H2TaNbO6 (R-3); r2SCAN; wavenumber of the lowest-lying optical phonon at the Brillouin zone centre (negative if imaginary) -1530 cm^-1; ε_∞ (isotropic average) 6.527; isotropically averaged refractive index n(λ → ∞) 2.555; signed birefringence (n_ε − n_ω) -0.024
hexagonal ordered W₀.₅Mo₀.₅Se₂ (#187), (0001) plane strained biaxially by +1.6%; PBE+D3(BJ); wavenumber of the lowest-lying optical phonon at the Brillouin zone centre (negative if imaginary) 27.30 cm^-1
rhombohedral Li₄AgInSn₂ (#166); PET-OMat-S (machine-learned potential); wavenumber of the lowest-lying optical phonon at the Brillouin zone centre (negative if imaginary) 51.83 cm^-1
L21 NbRu₂Al; LDA; wavenumber of the lowest-lying optical phonon at the Brillouin zone centre (negative if imaginary) 203.8 cm^-1